Calculated properties

r²SCAN+rVV10 run on melt-quenched amorphous As–Sb–Se (33 at.% As, 26 at.% Sb and 41 at.% Se) (remark: a learned potential made the glass) finished: harmonic heat capacity (500 K) = 0.277 J/(g K), harmonic heat capacity (600 K) = 0.278 J/(g K)
r²SCAN+rVV10 run on melt-quenched amorphous Si-Ca-O-N (cation ratio Si:Ca = 69:31, N/(N+O) = 0.52) (remark: a learned potential made the glass) finished: harmonic heat capacity (100 K) = 0.241 J/(g K), harmonic heat capacity (150 K) = 0.391 J/(g K), harmonic heat capacity (200 K) = 0.517 J/(g K), harmonic heat capacity (250 K) = 0.621 J/(g K), harmonic heat capacity (300 K) = 0.706 J/(g K), harmonic heat capacity (400 K) = 0.831 J/(g K)
r²SCAN+rVV10 run on amorphous C78B9Si8N5 at 3.133 g/cm³ (remark: a learned potential made the glass; the glass is under strong stress) finished: harmonic heat capacity (500 K) = 1.19 J/(g K), harmonic heat capacity (600 K) = 1.34 J/(g K)
r²SCAN+rVV10 run on melt-quenched amorphous Ga–Ge–Te (30 at.% Ga, 38 at.% Ge and 32 at.% Te) (remark: a learned potential made the glass) finished: harmonic heat capacity (500 K) = 0.274 J/(g K), harmonic heat capacity (600 K) = 0.276 J/(g K)
DFT-r2SCAN run on a-Fe–B–P (74 at.% Fe, 20 at.% B and 6 at.% P) (remark: a learned potential made the glass) finished: harmonic heat capacity (500 K) = 0.517 J/(g K), harmonic heat capacity (600 K) = 0.526 J/(g K)
r²SCAN+rVV10 run on melt-quenched amorphous Zr-Ba-O-N (cation ratio Zr:Ba = 90:10, N/(N+O) = 0.4) (remark: a learned potential made the glass) finished: harmonic heat capacity (100 K) = 0.169 J/(g K), harmonic heat capacity (150 K) = 0.258 J/(g K), harmonic heat capacity (200 K) = 0.327 J/(g K), harmonic heat capacity (250 K) = 0.377 J/(g K), harmonic heat capacity (300 K) = 0.413 J/(g K), harmonic heat capacity (400 K) = 0.458 J/(g K)
r²SCAN+rVV10 run on amorphous Ge5Te81Se14 (remark: a learned potential made the glass) finished: harmonic heat capacity (100 K) = 0.176 J/(g K), harmonic heat capacity (150 K) = 0.193 J/(g K), harmonic heat capacity (200 K) = 0.200 J/(g K), harmonic heat capacity (250 K) = 0.204 J/(g K), harmonic heat capacity (300 K) = 0.206 J/(g K), harmonic heat capacity (400 K) = 0.208 J/(g K)
r²SCAN+rVV10 run on melt-quenched amorphous Si–Sb–Te–S (16 at.% Si, 12 at.% Sb, 49 at.% Te and 23 at.% S) (remark: a learned potential made the glass) finished: harmonic heat capacity (500 K) = 0.271 J/(g K), harmonic heat capacity (600 K) = 0.274 J/(g K)